First-principles data

According to r²SCAN, monoclinic Sr2Ca2Ni3C5 (strontium calcium nickel carbide) (space group C2/m) has a mean Sr Bader volume of 18.9 Å³, a mean Ca Bader volume of 14.0 Å³, a mean Ni Bader volume of 18.9 Å³ and a mean C Bader volume of 15.0 Å³. At the r²SCAN level, Ba3O2(PO4) (space group Cm) shows a mean Ba Bader volume of 26.3 Å³, a mean P Bader volume of 3.0 Å³ and a mean O Bader volume of 18.2 Å³.